Simulation summary

r2SCAN+D3(BJ) predicts that ordered Cd0.75Hg0.25O (P2/m) has an enthalpy of formation of -1.03 eV atom⁻¹.